[r²SCAN+rVV10] SnS₂, 2D sheet, double layer, interlayer rotation 180°, S–S eclipsed across the interface: ionization potential (IP) = 7.1 eV
[rSCAN] ZrS2, sheet, two layers, parallel, S over a deeper S: ionization potential (IP) = 6.7 eV
[r²SCAN+D3(BJ)] ordered In₀.₅Ga₀.₅S, 2D sheet, double layer, interlayer rotation 180°, S at the In top site (remark: doubtful): ionization potential (IP) = 6.6 eV